We ran LC-ωPBE-D3(BJ)/SMD//B3LYP-D4 with no outer waters on the aqueous equilibrium [RuF2(H2O)4]⁺ + F⁻ ⇌ [RuF3(H2O)3] + H2O (remark: the same calculation in ωB97M-V/SMD missed its lab check; the method's mean absolute error on like measurements is 8.8 log units) and found that its log10 of the complex formation constant at 25 °C is 13.8.